Simulation summary

compound	system	functional	remark	quadrupole coupling C_Q of ¹¹⁵In [MHz]
amorphous In-Zn oxide (In:Zn = 2:1)	In atom (bonded to 6 O; 3.37 Å from the defect) at interstitial H (charge -1; as H on metal; nearest metals In at 1.8 Å, In at 2.0 Å, Zn at 2.9 Å, Zn at 3.1 Å and In at 3.4 Å)	LAK on r2SCAN geometries	such values missed their lab check, which had only other elements; a learned potential made the glass; usually not the lowest form at this charge	93